Crystal & System & Method & Remark & Lattice thermal conductivity at 300 K (1e17 defects/cm³) [W/(m K)] & Lattice thermal conductivity at 300 K (1e18 defects/cm³) [W/(m K)] & Lattice thermal conductivity at 300 K (1e19 defects/cm³) [W/(m K)] & Lattice thermal conductivity at 300 K (1e20 defects/cm³) [W/(m K)] \\
\hline
3C-SiC & gallium dopant on a carbon site, charge +1, 2 unpaired electrons, no free-carrier scattering & PBEsol (partly with r2SCAN force constants) + T-matrix and Boltzmann transport & the same calculation in r2SCAN missed its lab check on dopants that give free carriers; the defect's scattering is probably a little low; leaves out scattering by the defect's spin or reorientation; may not be converged in the phonon mesh; rough, as its electronic state depends on the k-points; sensitive to a small gap between the defect's levels & 477 & 439 & 319 & 154 \\